Q: What does PBE give for Er2MgTe4 (Fd-3m)?
A: The calculated density is 5.90 g/cm3 and the formation energy with respect to competing phases is 14 meV atom⁻¹.

Task: estimate the r2SCAN result for tetragonal Hf5Ir2Ni8Pt5 (P4/mmm).
Answer: bulk modulus B 225 GPa